tetragonal Au$_2$NiAl (space group P4mm) | r²SCAN | unscreened Drude plasma energy: 6.50 eV | smallest principal value of unscreened ħω_p: 6.44 eV | −Re(ε)/Im(ε) at a wavelength of 633 nm: 0.84 | percentage of solar radiation absorbed by an opaque slab: 32 % | visible light transmittance of a 10 nm film: 35 % | hyperbolic bandwidth: 0.00 eV
KBa2USe5 (space group Immm) | r2SCAN+rVV10 | normalized first moment of the occupied U 5f projected density of states about the VBM: -1.01 eV | Se 4p electron count per atom (filled states): 4.8 | normalized first moment of the occupied Se 4p projected density of states about the VBM: -1.79 eV
rhombohedral Mg$_2$InVO$_6$ (space group R3) | r²SCAN | O 2p electron count per atom (filled states): 5.1 | normalized first moment of the occupied O 2p projected density of states about the VBM: -2.27 eV
Ge7Si25 (space group P1) | r²SCAN | hole mass along an axis tilted 8° from [11$\bar{1}$]: 0.29 mₑ | m$_h$ at 25° to the (100) plane normal: 0.30 mₑ | hole mass along an axis tilted 7° from [011]: 0.31 mₑ